Calculated properties

Y5V2O12 (yttrium vanadium oxide) [#2], (100) surface plane / r2SCAN+U / surface energy 1.24 J/m2
W5Si3 (pentatungsten trisilicide) [#129] / r2SCAN, from the Fermi surface / mean plasma frequency 2.77 eV
Li32Hf16AsN31 [P3m1] / r2SCAN meta-GGA / theoretical band gap 1.89 eV
ordered MgSe0.75S0.25 [#215] / r2SCAN+rVV10 / shear modulus 18 GPa / Young's modulus 48 GPa